Q: What does v2-sregTM give for tetragonal InSn₃ (space group I4/mmm)?
A: The calculated bandgap energy is 0.00 eV.